HSE06 on r2SCAN geometries predicts that an H atom (neighbours Zn at 1.70 Å (which has 4 O), In at 1.82 Å (4 O); nearest O at 2.44 and 2.82 Å) at an O vacancy holding one H (charge 0; as H on metal; the missing O was bonded to 2 In, 1 Ga and 1 Zn; nearest metals In at 1.6 Å, Ga at 2.3 Å, Zn at 2.3 Å, In at 2.4 Å and Ga at 3.4 Å) in amorphous phase of InGaZnO₄ (3 K/ps quench) (remark: not checked against measurements; a learned potential made the glass; it may ionize in a larger cell; this form is never the stable one in HSE06) has a ¹H isotropic hyperfine coupling constant of 97 MHz, a ¹H A-tensor principal value (smallest by absolute value) of 92.0 MHz, a second-strongest principal hyperfine coupling to the hydrogen-1 nucleus of 92.0 MHz and a ¹H hyperfine coupling tensor principal component (largest in magnitude) of 106 MHz.